{"compound": "KPaUO6", "space_group": "Imma, orthorhombic", "method": "r2SCAN", "heat of formation [eV atom⁻¹]": -3.28}